When trigonal In-La-Pt-Al compound InLaPt₂Al₂ in P3̄m1, No. 164 is calculated with HSE, the energy of formation is -1.0 eV per atom. When cubic scandium iron oxide Sc₃FeO in Pm3̄m, No. 221 is calculated with r2SCAN+rVV10, the energy of formation is -1.3 eV per atom. When orthorhombic K-Au compound KAu₂ in Imma, No. 74 is calculated with r2SCAN+SOC, the energy of formation is -0.2 eV per atom. We ran r2SCAN+rVV10 on tetragonal SnBiO₂Cl in I4mm, No. 107 and found that its energy of formation is -1.5 eV per atom.